rev-vdW-DF2 run on reaction Ni(CH2CHCH2)(Cp)* → Ni(Cp)* + CH2CHCH2* on Al/Ni-terminated NiAl(110) precovered with 12.8 Al per nm², 0.94 nm² cell (remark: the barrier may be far too high, as the path may not begin at the reactant's lowest pose; the surface itself rearranges) finished: Ni-C distance in the transition state (breaking bond) = 2.86 Å, magnitude of the transition state's imaginary frequency (rigid slab) = 116 cm-1, zero-point correction to the forward barrier = 0.01 eV
RPBE ΔSCF on r2SCAN+rVV10 geometries run on bare Rh(111) surface, W atom (in F5W; bonded to 5 F, and to Rh of the surface) of the adsorbed product of the step WF6 → WF5* + F*, coverage 1.01 per nm² (remark: its lab check passed, but had no case like this; its calibration, in a metal, may not carry over; the product may have lower forms; less sure for a transition metal in a compound) finished: core-level W 4f7/2 binding energy (from the Fermi level, calibrated to one measured line) = 34.04 eV
B3LYP-D4/C-PCM run on the third intermediate in the aqueous cleavage of the B-N bond of B(NH2)(OH)-NHB(NH2)2 (a cluster model of boron nitride) by water, 3 further explicit waters, in pure water, associative path; at this point: adduct finished: B-N distance (bond to the leaving group) = 1.620 Å
DD-r2SCAN run on diamond (carbon), Pt on a lattice site (PtC), in its lowest form at each charge finished: isotropic principal value of the elastic dipole (positive if it expands the crystal) (charge -1, Fermi level at the valence band top) = 44.8 eV
CCSD(T)//ωB97X-D3(BJ) run on gas-phase proton-transfer reaction Al(C2H5)2I + HI → Al(C2H5)I2 + C2H6 (remark: the same calculation in ωB97M-V missed its lab check on activation energies; its basis overbinds saddles with such heavy atoms, so the barrier is probably too low) finished: activation enthalpy at 298 K (from separated reactants, singlet path) = 5.3 kJ/mol
RPBE//rev-vdW-DF2 run on reaction Al(N(CH3)2)2(iPr-amd)* → Al(N(CH3)2)(iPr-amd)* + N(CH3)2* on Al/Cu-terminated η2-CuAl(001) (axes b < c < a), iPr-amd: N,N'-diisopropylacetamidinate (remark: this method puts whole depositions too far uphill) finished: reaction energy (each species adsorbed separately) = -0.28 eV
LC-ωPBE-D3(BJ)/SMD//B3LYP-D4 run on aqueous AlCl2(H2O)-NHAl(OH)2(H2O) + H3PO4 reaction (Al–N cleavage, AlN cluster model), 3 further explicit waters, etchant at 1 mol/L, a path on which the metal first binds the new group (remark: this method missed its lab check; the change with temperature is unreliable; the metal has fewer neighbors than in many solids, so may react far more easily than its film; the metal may hold too few waters; ωB97M-V's barriers on metals are below measured ones; forms with a further bridge, which can be much lower, were left out) finished: log10 of the Eyring rate per bond in s⁻¹ (80 °C, 1 mol/L of etchant) = 4.1, log10 of the Eyring rate per bond in s⁻¹ (160 °C, 1 mol/L of etchant) = 5.9
r2SCAN+rVV10 run on SnS-type SnGeSSe monolayer in which Ge and Se sit on the upper side and Sn and S on the lower side, uniform polarization reversal at fixed lattice, s is the path length over all atoms (remark: not checked against measurements) finished: energy relative to the start at s = 0.17 Å = 36.2 meV per 4-atom cell, energy relative to the start at s = 0.41 Å = 169.4 meV per 4-atom cell, energy relative to the start at s = 0.63 Å = 177.6 meV per 4-atom cell, energy relative to the start at s = 0.81 Å = 151.2 meV per 4-atom cell, energy relative to the start at s = 1.01 Å = 196.9 meV per 4-atom cell, energy relative to the start at s = 1.21 Å = 253.7 meV per 4-atom cell